First-principles data

EV93 gives BiMn2Na3O6 (space group C2) (remark: doubtful) a hole effective mass (harmonic mean over directions) of 1.959 m₀.